With PET-OMat-S (machine-learned potential), we obtain for HfMoCN (R3m, rhombohedral) a formation energy of -0.80 eV/atom. Calculations on the zirconium niobium oxide ZrNbO₄ (P4/mmm, tetragonal) with SevenNet-l3i5 (machine-learned potential) yield a formation energy of -2.74 eV/atom. With PBE, we obtain for the terbium nickel boride TbNi₄B (P6/mmm, hexagonal) a formation energy of -0.49 eV/atom. Calculations on SnVS2Te2 (P-6m2) with PET-OMat-S (machine-learned potential) (remark: doubtful: it includes the strain energy of another functional's geometry) yield a formation energy of -0.18 eV/atom.